DFT results

[diffusion Monte Carlo on cohesion (with LDA's fixed nodes, against r²SCAN)] Ba3Si6O9N4 (space group P3, no. 143): diffusion Monte Carlo correction to the cohesive energy = 0.02 eV/atom